DFT results

Co3Fe2Pt intermetallic in P3m1 was studied in HISS, where its magnetization M equals 2.11 μB per atom. Within r2SCAN, Mg4La2PtAg intermetallic in Amm2 is found to have a volume of 24.4 Å³ per atom. Within r2SCAN, Zr2Fe2GeSb in I-42d (spins alternating (001) planes) is found to have an electronic density of states near the Fermi level (within about 0.4 eV) of 0.470 states/eV per atom, a largest local spin magnetic moment μ_spin of 1.922 μB and a relative energy vs. the run started from ferromagnetic order of 33.62 meV per Fe atom. Within HSE06, the bismuth gallium chloride BiGaCl6 in R-3 is found to have a ΔEf of -1.00 eV per atom. Within PET-OMat-S (machine-learned potential), CoPtCuAl3 intermetallic in Pmm2 (remark: without LO-TO splitting) is found to have a highest phonon wavenumber at q = 0 (without LO–TO splitting) of 368 1/cm. La4RhAg2In intermetallic in R-3m (+2% biaxial strain parallel to (0001)) was studied in PET-OMAD-S (machine-learned potential), where its volume equals 26.8 Å³ per atom. Within PBEsol, Sb2 Se1 in C2/m is found to have a ΔEf of 0.01 eV per atom. Ti5Ga3 in Cmmm was studied in r2SCAN (remark: doubtful: a label or description may not fit the structure that was computed), where its cell parameter a equals 6.200 Å and its cell length b equals 9.098 Å.